{"compound": "CaYPTe", "space_group": "R3m, no. 160", "method": "DFT-PBEsol", "softest optical mode frequency at q = 0 (negative if unstable) [cm⁻¹]": 112.8}
{"compound": "Hf2AlSi2", "space_group": "Immm, no. 71", "method": "PET-OMat-S (machine-learned potential)", "softest optical mode frequency at q = 0 (negative if unstable) [cm⁻¹]": 82.10}
{"compound": "Sc4AuNi2Zn", "space_group": "R-3m", "method": "DFT-PBEsol", "softest optical mode frequency at q = 0 (negative if unstable) [cm⁻¹]": 54.49}
{"compound": "Pd4InSn2Sb", "space_group": "Pmm2, no. 25", "method": "DFT-PBEsol", "softest optical mode frequency at q = 0 (negative if unstable) [cm⁻¹]": 41.49}
{"compound": "Mg4LaGe3", "space_group": "P4/mmm, no. 123", "method": "DFT-HSE06", "softest optical mode frequency at q = 0 (negative if unstable) [cm⁻¹]": 73.56}
{"compound": "Ti2TaNbNi2Al10", "space_group": "I4/mmm, no. 139", "method": "MACE-MPA-0 (machine-learned potential)", "softest optical mode frequency at q = 0 (negative if unstable) [cm⁻¹]": 37.64}
{"compound": "Os2PO5", "space_group": "I41/amd, no. 141", "method": "CHGNet 0.3.0 (machine-learned potential)", "softest optical mode frequency at q = 0 (negative if unstable) [cm⁻¹]": -142.3}
{"compound": "RuPtAg2Al4", "space_group": "P4mm, no. 99", "method": "DFT-PBEsol", "softest optical mode frequency at q = 0 (negative if unstable) [cm⁻¹]": 60.07}
{"compound": "PdCoNiSi6", "space_group": "Imm2, no. 44", "method": "MACE-MPA-0 (machine-learned potential)", "softest optical mode frequency at q = 0 (negative if unstable) [cm⁻¹]": 78.84}
{"compound": "CdScBi", "space_group": "P4/nmm", "method": "MACE-MPA-0 (machine-learned potential)", "softest optical mode frequency at q = 0 (negative if unstable) [cm⁻¹]": 45.01}
{"compound": "BaInSn4", "space_group": "Immm, no. 71", "method": "MACE-MPA-0 (machine-learned potential)", "softest optical mode frequency at q = 0 (negative if unstable) [cm⁻¹]": 39.01}
{"compound": "Ga2SeS", "space_group": "R3m, no. 160", "system": "+2% equibiaxial strain in (0001), other strain components zero", "method": "rev-vdW-DF2", "softest optical mode frequency at q = 0 (negative if unstable) [cm⁻¹]": 60.98}